Simulation summary

LaSc2RuO6 (R3) / HSE06 hybrid DFT / total magnetic moment per atom: 0.10 Bohr magnetons per atom
TaVN2 (P4/mmm) / DFT (PBE) / volume per atom: 9.9 Å³/atom